Calculated properties

At the r2SCAN+rVV10 with HSE06 band edges level, erbium on the aluminum site (Er_Al) in ordered AlSb0.5As0.5 (P-4m2) (chemically ordered alloy) shows an only stable charge state of 0.00 e.
At the r2SCAN with HSE06 band edges level, bismuth on the phosphorus site (Bi_P) in zinc blende GaP (remark: a further charge may be stable) shows an only stable charge state of 0.00 e.